Simulation summary

| Crystal | Space group | Method | Result |
|---|---|---|---|
| cubic Ca12Pd6Sn | Im-3 | DFT-r2SCAN | total ms (with SOC) 0.90 μB per formula unit |
| orthorhombic Ca2Ag3Sn | Fmmm | DFT-r2SCAN | Ag 4d orbital occupancy per atom 9.9; EF-referenced center of mass of the occupied Ag 4d partial DOS -4.86 eV; Sn 5s orbital occupancy per atom 1.7; EF-referenced center of mass of the occupied Sn 5s partial DOS -7.30 eV; Sn 5p orbital occupancy per atom 3.8; EF-referenced center of mass of the occupied Sn 5p partial DOS -2.05 eV |